TiSSe (P63mc, no. 186), 2D sheet, N = 2 layers
functional: PBE+D3(BJ)
cleavage energy: 0.5 J/m2

GeSb2Se4 (R3m, no. 160), 2D sheet, 1-layer-thick film
functional: LDA
cleavage energy: 0.4 J/m2